Calculations on NaGaSSe (space group P3m1, no. 156) with PBE yield a shear modulus (VRH average) of 22.89 GPa, a VRH-averaged elastic modulus E of 59.42 GPa, a single-crystal elastic constant C11 of 97.75 GPa, a single-crystal elastic constant C12 of 43.18 GPa, a single-crystal elastic constant C13 of 19.07 GPa and a single-crystal elastic constant C33 of 87.51 GPa.